{"formula": "aluminum antimonide", "case": "lanthanum replacing aluminum (La_Al), neutral, La relaxed off the site, like an interstitial beside a vacancy", "xc": "r2SCAN + T-matrix and Boltzmann transport", "remark": "this method missed its lab check; rough, as an atom is too loosely held to be harmonic", "defect concentration for a 10% reduction in lattice thermal conductivity at room temperature [per cm³]": 1.2e+18, "defect concentration for a 50% reduction in lattice thermal conductivity at room temperature [per cm³]": 1.7e+19}